1. C (Fd-3m), Ge on C's site next to a vacancy of C, charge +1, spin 1/2, about C2h symmetry, nucleus: C with 4 C at 1.53 to 1.54 Å, 4.46 Å from the atom with the most spin, mean of 4 alike: r²SCAN on HSE06 geometries (remark: in a test radical the isotropic part was over 25% off the all-electron value) ¹³C Fermi contact term a 3.68 MHz, b(¹³C) (where A∥ = a + 2b) 0.83 MHz